Calculated properties

formula & symmetry & system & method & remark & result \\
\hline
FeIr4In3 & P4/mmm, no. 123 & - & DFT (r2SCAN) & - & density of states within about 0.2 eV of the Fermi energy 0.355 states/eV per atom; spin polarisation of the electronic states near the Fermi level -26.72 %; highest spin moment of any atom 3.510 Bohr magnetons \\
Pd7Al3 & C2/m, no. 12 & (010) in-plane biaxial strain of -0.8% & r²SCAN+SOC & - & density of states within about 0.2 eV of the Fermi energy 0.291 states/eV per atom \\
TaPt3 & Pm-3m, no. 221 & +2% (110) biaxial strain, out-of-plane dimension fixed & TM & - & density of states within about 0.2 eV of the Fermi energy 1.310 states/eV per atom; Fermi velocity averaged over the Fermi surface 2.409 10⁵ m/s; E_strain 23.06 meV per atom; average of the two in-plane principal stresses (tension taken as positive) 11.34 GPa \\
ZrIr7 & Fm-3m, no. 225 & +2% strain along the [110] axis, no transverse cell relaxation & DFT (PBEsol) & - & density of states within about 0.2 eV of the Fermi energy 0.759 states/eV per atom; E_strain 10.80 meV per atom; σ (uniaxial, tension positive) 11.54 GPa \\
Sn2ZrSeTe5 & P3m1, no. 156 & - & HSE12s & - & density of states within about 0.2 eV of the Fermi energy 0.140 states/eV per atom \\
VSnS3Se & Pm, no. 6 & using the TaSnS3Se cell parameters & r²SCAN+rVV10 & - & density of states within about 0.2 eV of the Fermi energy 0.243 states/eV per atom; spin polarisation of the electronic states near the Fermi level 74.29 %; highest spin moment of any atom 1.307 Bohr magnetons \\
GaAlNBi & P3m1, no. 156 & - & DFT (r2SCAN) & - & density of states within about 0.2 eV of the Fermi energy 0.254 states/eV per atom \\
AgInGa5 & P4/mmm, no. 123 & - & DFT-LDA & - & density of states within about 0.2 eV of the Fermi energy 0.394 states/eV per atom \\
Ge2Si5C & P3m1, no. 156 & - & DFT (PBEsol) & - & density of states within about 0.2 eV of the Fermi energy 0.127 states/eV per atom \\
Co4Cu3 & I4/mmm & - & mBEEF & - & density of states within about 0.2 eV of the Fermi energy 0.619 states/eV per atom; spin polarisation of the electronic states near the Fermi level -56.63 %; highest spin moment of any atom 1.764 Bohr magnetons \\
FeIn2S4 (iron indium sulfide) & I-4, no. 82 & - & DFT-LDA & - & density of states within about 0.2 eV of the Fermi energy 0.555 states/eV per atom; spin polarisation of the electronic states near the Fermi level -99.99 %; highest spin moment of any atom 3.122 Bohr magnetons \\
V5OsSi2 & P-4m2, no. 115 & - & hybrid DFT (HSE06) & - & density of states within about 0.2 eV of the Fermi energy 0.345 states/eV per atom \\
Pd3Au2AgIn2 & R3m & - & AM05 & - & density of states within about 0.2 eV of the Fermi energy 0.361 states/eV per atom \\
La2NiAl4Ge2 & I4/mmm, no. 139 & +2.4% (100) biaxial strain, out-of-plane dimension fixed & DFT (PBEsol) & - & density of states within about 0.2 eV of the Fermi energy 0.508 states/eV per atom; E_strain 13.41 meV per atom; average of the two in-plane principal stresses (tension taken as positive) 4.351 GPa \\
Mg4Pt2GaPb & P-6m2 & on the lattice of Mg4Pt2GaGe & DFT-LDA & - & density of states within about 0.2 eV of the Fermi energy 0.162 states/eV per atom \\
Heusler Ni2CuSn & - & under +4.5% shear between [110] and [001] & v2-sregTM & - & density of states within about 0.2 eV of the Fermi energy 0.537 states/eV per atom; Fermi velocity averaged over the Fermi surface 6.206 10⁵ m/s \\
CuAl & Cmcm & - & SG4 & - & density of states within about 0.2 eV of the Fermi energy 0.261 states/eV per atom; Fermi velocity averaged over the Fermi surface 10.54 10⁵ m/s \\
V3Ga (vanadium-gallium) & P63/mmc, no. 194 & using the V3Sn cell parameters & HISS & - & density of states within about 0.2 eV of the Fermi energy 0.571 states/eV per atom; spin polarisation of the electronic states near the Fermi level -11.13 %; highest spin moment of any atom 1.567 Bohr magnetons \\
Fe5Co4Pt & P4/mmm, no. 123 & - & DFT-LDA & - & density of states within about 0.2 eV of the Fermi energy 0.839 states/eV per atom; spin polarisation of the electronic states near the Fermi level -59.18 %; highest spin moment of any atom 2.800 Bohr magnetons \\
Ir3AgCu4 & Pmm2, no. 25 & - & WC & - & density of states within about 0.2 eV of the Fermi energy 0.896 states/eV per atom \\
MgTi2TaO6 & R3, no. 146 & (0001) in-plane biaxial strain of -0.8% & DFT (r2SCAN) & doubtful: the average over energy may be far from the value at the Fermi level itself, and can even change the other way & density of states within about 0.2 eV of the Fermi energy 0.427 states/eV per atom \\
GaSnBi & I4mm, no. 107 & (100) in-plane biaxial strain of +0.5% & mBEEF & - & density of states within about 0.2 eV of the Fermi energy 0.490 states/eV per atom; Fermi velocity averaged over the Fermi surface 11.22 10⁵ m/s \\
VSn2 & P6422, no. 181 & - & DFT (PBEsol) & - & density of states within about 0.2 eV of the Fermi energy 0.737 states/eV per atom; spin polarisation of the electronic states near the Fermi level 28.03 %; highest spin moment of any atom 0.435 Bohr magnetons \\
NbW6 & C2/m, no. 12 & - & LAK & - & density of states within about 0.2 eV of the Fermi energy 0.329 states/eV per atom \\
Ba3Ge2Si2 & Immm, no. 71 & - & BLYP & - & density of states within about 0.2 eV of the Fermi energy 0.544 states/eV per atom \\
Zr3Ta3Si4 & Amm2, no. 38 & - & BLYP & - & density of states within about 0.2 eV of the Fermi energy 0.338 states/eV per atom \\
RuCo3Ni3 & R3m, no. 160 & - & DFT (PBEsol) & - & density of states within about 0.2 eV of the Fermi energy 1.343 states/eV per atom; spin polarisation of the electronic states near the Fermi level -52.72 %; highest spin moment of any atom 1.714 Bohr magnetons \\
MnB2 & R-3m & - & DFT-LDA & - & density of states within about 0.2 eV of the Fermi energy 0.601 states/eV per atom \\
CaCuAs & P63/mmc, no. 194 & - & DFT-LDA & - & density of states within about 0.2 eV of the Fermi energy 0.149 states/eV per atom \\
ZnY2Pd3 & P4/mmm, no. 123 & +2% (001) biaxial strain, out-of-plane dimension fixed & hybrid DFT (HSE06) & doubtful: the k-mesh, or the interpolation on it, may be too coarse & density of states within about 0.2 eV of the Fermi energy 0.499 states/eV per atom; E_strain 9.266 meV per atom; average of the two in-plane principal stresses (tension taken as positive) 3.757 GPa \\
Sc4GeTe3 & Pm-3m, no. 221 & - & DFT (r2SCAN) & doubtful & density of states within about 0.2 eV of the Fermi energy 0.466 states/eV per atom \\
TiPtAl2 & P21/m & - & DFT (r2SCAN) & - & density of states within about 0.2 eV of the Fermi energy 0.478 states/eV per atom \\